Simulation summary

ZrTiTe3Se, isolated sheet by r2SCAN+SOC → work function Φ 4.97 eV
Y4C4I3Br, sheet by PBEsol (remark: doubtful) → work function Φ 4.43 eV
(010) AgGaSeTe surface [Cm], 4.0 Å thick layer by optB88-vdW (remark: doubtful: the cells may differ in a second way, such as a distortion that only some of them made, so their differences needn't come from the stated change) → work function Φ 4.44 eV
TiNiSi [P4/nmm], (100) surface, 9.0 Å film by PBE → work function Φ 4.23 eV
aluminum antimonide (AlSb), film with its surfaces parallel to the (100) planes, ca. 14 Å thick, outermost antimony exchanged for phosphorus by PBE → work function Φ 4.36 eV
(100) Fe2AlB2 surface [Cmmm], 7.2 Å thick layer by PBEsol → work function Φ 4.90 eV
Nb4CN [P21/m], (010) surface, 7.8 Å film by r2SCAN → work function Φ 3.41 eV
(10-10) PbCdTe2 surface [R-3m], 3.9 Å thick layer by PBEsol → work function Φ 4.19 eV
(010) NbMo surface [Cmmm], 13.8 Å thick layer by PBE → work function Φ 4.50 eV
(11-20) HfMoN2 surface [P-6m2], 3.6 Å thick layer by PW91 → work function Φ 2.89 eV
(010) Ge4Si3C surface [Cm], 7.5 Å thick layer by SCAN → work function Φ 4.64 eV
(100) W3Ge2Si4 surface [C2/m], 6.0 Å thick layer by r2SCAN+SOC → work function Φ 4.98 eV
(001) rock-salt lanthanum monotelluride surface, 13.0 Å thick layer by PBE+SOC → work function Φ 2.95 eV
CuZnS2 [Pmc21], (010) surface, 19.5 Å film by PBE+D3 → work function Φ 5.65 eV
Cd, (001) film, about 11 Å thick by SCAN → work function Φ 4.33 eV
dibarium nitride (Ba2N) [R-3m], (10-11) facet, 13.4 Å thick layer by PBEsol → work function Φ 2.09 eV